| Compound | Symmetry | Theory | Lattice parameter a [Å] | c-axis length [Å] | Crystal density [g cm⁻³] | Mean nearest-neighbour (NN) spacing [Å] |
|---|---|---|---|---|---|---|
| tetragonal O6Pb2TiZr | P4/mmm | GGA-PBE | 4.094 | 8.107 | 7.938 | 2.163 |